First-principles data

r2SCAN+rVV10 run on YNi4In [F-43m, #216], Vac_Y^0, supercell size: 24 atoms, reference: pure elements finished: E_f = 3.10 eV
HSE06 run on Hf2Au3Cu [P4mm, #99] (remark: doubtful: it includes the strain energy of another functional's geometry) finished: ΔE_f = -0.46 eV/atom
PBEsol run on CuMnBiSe3 [P21/m], (010) surface, 7.9 Å film (remark: not the ground state) finished: magnetic moment = 0.83 μB/atom
HSE06 run on Ni2InGa2, (10-10)-oriented film, film thickness ~11 Å, plane indexed on the ordered lattice finished: near-Fermi-level density of states (DOS, window half-width ≈ 0.2 eV) = 0.326 states/eV per atom
PBEsol run on Sc2ZrN3 [Immm], (001) surface, 4.8 Å film finished: work function = 2.41 eV
HSE06 run on Rb2TeO2F4 [I4/m, #87] finished: ΔE_f = -2.11 eV/atom
r²SCAN run on Ag2CuInSe4 [I-42m, #121], (100) surface, 14.2 Å slab finished: near-Fermi-level density of states (DOS, window half-width ≈ 0.2 eV) = 0.488 states/eV per atom
r2SCAN+rVV10 run on CoNi4Al5 [C2/m, #12], (100) surface, 11.7 Å slab finished: work function = 4.43 eV
HSE06 run on CaEuFe4Si4 [Cmmm] (remark: doubtful) finished: modulus of rigidity (Hill average) = 61.11 GPa, polycrystalline Young's modulus (Hill) = 147.2 GPa, maximum zone-centre phonon frequency ω_max of the modelled cell = 424.0 1/cm, ν_VRH = 0.204, speed of sound (longitudinal, polycrystalline) = 5.668 km/s, polycrystalline transverse sound velocity = 3.455 km/s
r2SCAN+rVV10 run on CsPbTlBr6 [P312, #149], (11-20) surface, 15.1 Å slab (remark: doubtful: it includes the strain energy of another functional's geometry) finished: surface energy γ = 0.11 J/m^2
HSE06 run on CaPtGe [Imm2, #44], (100) surface, 4.3 Å slab finished: calculated band gap = 0.00 eV
HSE06 run on RbCuH2 [Fd-3m, #227] finished: compression modulus = 38 GPa
OFR2 run on α-arsenic, Sn_As, 1 out of 54 (remark: doubtful: it includes the strain energy of another functional's geometry) finished: substitution energy E_sub = -0.17 eV
PBEsol run on GeSi4C4Sn [Cm, #8], Vac_C^0 (4-fold site), 30 atoms/cell (remark: doubtful: the cell isn't fully relaxed) finished: near-Fermi-level density of states (DOS, window half-width ≈ 0.4 eV) = 0.165 states/eV per atom
r2SCAN+SOC run on Pt7Ga2Sn [I4/mmm, #139] (remark: doubtful: it includes the strain energy of another functional's geometry) finished: ΔE_f = -0.41 eV/atom
mBEEF run on Cd2SnSiAs4 [I-4] finished: harmonic average of the effective mass of holes over crystal directions = 0.116 m0
MGGAC run on WTi2VO8 [Cmmm, #65], N_O (next to 2 Ti and 1 V), 1 out of 16 (remark: not the ground state) finished: near-Fermi-level density of states (DOS, window half-width ≈ 0.4 eV) = 0.235 states/eV per atom, spin polarisation of the electronic states near the Fermi level = 47.89 %, total magnetization of the cell = 5 μ_B, highest spin moment of any atom = 2.056 μ_B
sX-LDA run on Ca3SeC3 [P-6m2, #187] finished: calculated band gap = 1.52 eV
HSE12s run on K2HSBr [P2_1/m, #11], (010) surface, 9.6 Å slab finished: calculated band gap = 4.10 eV
HSE06 run on MoPtPdNi [P4mm, #99] finished: near-Fermi-level density of states (DOS, window half-width ≈ 0.2 eV) = 0.524 states/eV per atom, average band velocity magnitude at E_F = 6.175 10⁵ m/s
PBEsol run on Li2TlAsI6 [R-3] finished: volume = 35.8 Å^3/atom
rMS-RPBEl run on Mo2GaC MAX phase [P63/mmc] finished: near-Fermi-level density of states (DOS, window half-width ≈ 0.4 eV) = 0.570 states/eV per atom
r²SCAN run on Hf3Se [Cmcm], Nb substituting for Hf (15-fold site), 1 in 18 finished: cell parameter a = 3.554 Å, length of lattice vector b = 10.22 Å, cell length c = 8.732 Å, average distance from the dopant site to its 15 nearest neighbors = 3.227 Å, volumetric strain based on volume per atom = -0.882 %
HSE12s run on YAgAl [P-6m2, #187], (11-20) surface, 9.1 Å slab (remark: doubtful: the cells may differ in a second way, such as a distortion that only some of them made, so their differences needn't come from the stated change) finished: work function = 3.83 eV
r²SCAN run on BaV2CoO8 [P-3], (10-10) surface, 13.4 Å film finished: EA = 6.70 eV
HSE06 run on Ti6C3S2 [C2/m, #12] finished: volume = 12.9 Å^3/atom
HSE06 run on ZrNbTe4 [P-3m1, #164], Ta_Nb, 1 out of 4 (remark: doubtful: it includes the strain energy of another functional's geometry) finished: substitution energy E_sub = 0.24 eV
optB86b-vdW run on Cu2ZnSnS4 [I-42m], Ti substituting for Sn, 1 in 5 (remark: doubtful: it includes the strain energy of another functional's geometry) finished: substitution energy E_sub = -2.30 eV
r²SCAN run on CuCdAlTe3 [Cm, #8], (010) surface, 6.5 Å slab finished: surface energy γ = 0.35 J/m^2
r²SCAN run on Nb3Cu [P4/nmm, #129], Vac_Nb^0 (next to 1 Cu and 13 Nb), 32-atom supercell, Cu-rich conditions finished: E_f = 3.04 eV
r²SCAN run on NaFeGe2O6 [C2/c], (110) surface, 13.1 Å film (remark: not the ground state) finished: highest spin moment of any atom = 4.026 μ_B
PBEsol run on Li2Ba2SbBi [P-6m2, #187], Se_Bi, 1 out of 4 finished: substitution energy E_sub = -1.04 eV